Simulation summary

With PBEsol (partly with r2SCAN force constants) + T-matrix and Boltzmann transport, we obtain for W substituting for C (WC) in 4H-carborundum (4H, h-site C, charge +3, 1 unpaired electron, W relaxed away from the site like an interstitial beside a vacancy, defect density 1e20 cm⁻³, without free-carrier scattering, averaged over crystal directions) (remark: the same calculation in r2SCAN missed its lab check on dopants that give free carriers; the defect's scattering is probably a little low; leaves out scattering by the defect's spin or reorientation; from a small supercell, whose images affect the defect strongly) a lattice thermal conductivity at 300 K (with only the defect's force-constant change) of 137 W/(m K).